Calculated properties

At the DFT-r2SCAN level, Al3GaAs4 (P-43m) shows a volume of 22.9 Å³/atom.
At the DFT-HSE06 level, Magnéli phase V5O9 shows a computed least direct gap of 0.82 eV. Measurements on it find a band gap of 0.2 eV.
At the r2SCAN+rVV10 level, InPt5As (P4/mmm) shows a volume of 16.2 Å³/atom.
According to DFT-r2SCAN, the (2 1 1) face of B2 AlSc has a work function of 3.47 eV.
At the DFT-r2SCAN level, Co5SiB2 (I4/mcm) shows a shear modulus of 103 GPa and a Young's modulus of 271 GPa.
According to DFT-r2SCAN, Ba6Y2Ga4O15 (P2/c) has a formation energy of -2.89 eV/atom.
According to DFT-r2SCAN, CaBa3N2F2 (Cm) has a volume of 20.8 Å³/atom.
At the diffusion Monte Carlo on cohesion (with LDA's fixed nodes, against r2SCAN) level, monazite-type calcium selenate shows a correction by diffusion Monte Carlo to the cohesive energy of -0.11 eV per atom.
According to r2SCAN+U, V3O10As (P-4) has a net magnetic moment of 0.00 μB/atom.
At the r2SCAN+rVV10 level, the (1 0 2) face of chalcopyrite CuBS2 shows a surface energy of 0.67 J/m2.
At the DFT-r2SCAN level, the (1 1 0) face of CrZn2N3 (Cmc21) shows a work function of 4.90 eV.
At the DFT-r2SCAN level, BiAuPd4 (P4/mmm) shows a formation energy of -0.22 eV/atom.
According to DFT-r2SCAN, CrN2 (P63/mmc) has a formation energy of -0.35 eV/atom.
According to DFT-r2SCAN, Bi2FeO6 (C2/c) has a bulk modulus of 63 GPa.
According to DFT-r2SCAN, w-boron nitride has a net magnetic moment of 0.00 μB/atom.
According to DFT-r2SCAN, Ca3Si2P4 (P21/c) has a formation energy of -1.04 eV/atom.
At the DFT-HSE06 level, Sc4GeN3 (P63/mmc) shows a computed band gap of 0.00 eV.
According to DFT-HSE06, BiSrO3 (P21/c) has a computed least direct gap of 2.03 eV.
At the DFT-r2SCAN level, PrLiGe2 (Pnma) (remark: 4f moments left out) shows a net magnetic moment of 0.00 μB/atom.
At the r2SCAN+rVV10 level, Al2InSb3 (Cc) shows a formation energy of -0.23 eV/atom.
According to DFT-HSE06, YTcI (R-3m) has a computed band gap of 0.00 eV.
According to the RPA on the spins' coupling (on r2SCAN+U's orbitals), spinel cobalt gallate has a lead of parallel spins by the RPA of -7 meV per magnetic atom.
According to DFT-HSE06, FeBa3O5 (Pnma) has a computed band gap of 1.81 eV.
According to DFT-r2SCAN, Sc4Al2O9 (P21/c) has a shear modulus of 70 GPa and a Young's modulus of 183 GPa.